Calculated properties

| Crystal | Space group | Functional | Result |
|---|---|---|---|
| Al15 Rh7 Ti8 | #44 | DFT (r2SCAN) | Ti 3d orbital occupancy per atom 2.9; mean energy of the filled titanium 3d states measured from the Fermi level -1.67 eV; Rh 4d orbital occupancy per atom 8.4; mean energy of the filled rhodium 4d states measured from the Fermi level -3.29 eV; Al 3p orbital occupancy per atom 2.2; mean energy of the filled aluminum 3p states measured from the Fermi level -3.40 eV |
| Ge1 Pt2 Sr1 | #62 | DFT (r2SCAN) | ratio of absorption cross-section to particle volume for a small sphere suspended in water at wavelengths of 400 to 700 nm 16 μm²/μm³; ratio of absorption cross-section to particle volume for a small sphere suspended in water at wavelengths of 700 to 1350 nm 7.1 μm²/μm³ |
| Al1 Ni4 Si3 | #146 | DFT (r2SCAN) | V/N 11.2 Å3/atom |
| Al1 Fe4 Ge1 | #26 | DFT (r2SCAN) | magnitude of C<sub>Q</sub>(Ge) 15.5 MHz; maximum germanium nuclear quadrupole resonance (NQR) frequency 2.56 MHz |